clean C54-TiSi2(001), surface Ti atom (bonded to H and 8 Si; level with the adsorbate-free surface's top heavy atom) beside reacted Ta(NtBu)(NEt2)3 (split into C12H29N3Ta (on Si and Ti) and C4H10N (on Si and Ti)), θ = 0.64 nm⁻² by RPBE ΔSCF on r2SCAN+rVV10 geometries (remark: its lab check passed, but had no case like this; the thin slab distorts; the surface is metastable, as it has a lower form; other products may be lower) => Ti 2p3/2 relative binding energy (substrate line set to zero) 0.41 eV
bare TiN (100) substrate, surface Ti atom (bonded to 5 N, and to Cl of the adsorbate; level with the adsorbate-free surface's top heavy atom; one of 4 alike) beside intact adsorbed TiCl4, θ = 0.86 nm⁻² by r2SCAN ΔSCF on r2SCAN+rVV10 geometries (remark: its lab check passed, but had no case like this) => Ti 2p3/2 relative binding energy (substrate line set to zero) 0.16 eV, initial-state contribution to the substrate-referenced titanium 2p3/2 binding-energy shift 0.21 eV, final-state component of the Ti 2p3/2 CLS (referenced to the substrate line) -0.05 eV